First-principles data

1. As1 Ge1 O4 Tl1 (space group #11): r2SCAN+rVV10 E_f -1.39 eV atom⁻¹
2. Cl6 Cs1 K1 Np1 (space group #163): r2SCAN+rVV10 E_f -2.29 eV atom⁻¹
3. Mg1 Pt2 Y1 (space group #123): DFT-r2SCAN E_f -1.07 eV atom⁻¹
4. Ag1 Ga3 La4 (space group #123): DFT-r2SCAN E_f -0.53 eV atom⁻¹